OrbMol (a learned potential, on PBE0 structures) run on the insertion of Si(OH)(SiH3) into H3Si-SiH3 finished: activation barrier for insertion = 22.95 kJ/mol, net energy change from reactants to products = -167.27 kJ/mol, singlet-to-triplet excitation energy of the inserting species = 124.85 kJ/mol
OrbMol (a learned potential, on PBE0 structures) run on CHF + H3C–SiH2CH3 insertion reaction finished: activation barrier for insertion = 17.89 kJ/mol, net energy change from reactants to products = -328.01 kJ/mol, singlet-to-triplet excitation energy of the inserting species = 65.71 kJ/mol
CCSD(T) at the basis limit run on GaH + H3Si–OCH3 insertion reaction finished: activation barrier for insertion = 49.60 kJ/mol, net energy change from reactants to products = -54.90 kJ/mol
ωB97M-V (PySCF, basis: jun-cc-pV(Q+d)Z) run on CF(OH) + H3Si–SiH3 insertion reaction finished: activation barrier for insertion = 66.54 kJ/mol, net energy change from reactants to products = -161.23 kJ/mol, singlet-to-triplet excitation energy of the inserting species = 250.52 kJ/mol
HSE06 (PySCF) run on the insertion of BCl into H3Ge-GeH3 finished: activation barrier for insertion = 66.24 kJ/mol, net energy change from reactants to products = -223.57 kJ/mol, singlet-to-triplet excitation energy of the inserting species = 203.46 kJ/mol
CCSD(T) (PySCF, jul-cc-pV(D+d)Z) run on the insertion of AlF into H3C-SiH3 finished: activation barrier for insertion = 213.74 kJ/mol, net energy change from reactants to products = -40.14 kJ/mol, singlet-to-triplet excitation energy of the inserting species = 317.12 kJ/mol
ωB97M-V (PySCF) run on BCl + F3Si–SiF3 insertion reaction finished: activation barrier for insertion = 36.19 kJ/mol, net energy change from reactants to products = -232.47 kJ/mol, singlet-to-triplet excitation energy of the inserting species = 253.31 kJ/mol
CCSD(T) at the basis limit run on CFI + H3C–GeH3 insertion reaction finished: activation barrier for insertion = 85.68 kJ/mol, net energy change from reactants to products = -272.25 kJ/mol, singlet-to-triplet excitation energy of the inserting species = 119.03 kJ/mol